First-principles data

r²SCAN predicts that AlSb (aluminium antimonide) (uniaxially strained by -0.5% along [111]) (remark: doubtful: the k-points may have missed a band edge, or a crossing of bands) has an electron effective mass of 0.34 m_e. Experiment gives unstrained AlSb (zincblende, F-43m) an electron mass of 0.39 m_e.
LDA gives cubic perovskite caesium cadmium fluoride (-0.8% biaxial strain parallel to (001)) an electron effective mass of 0.38 m_e.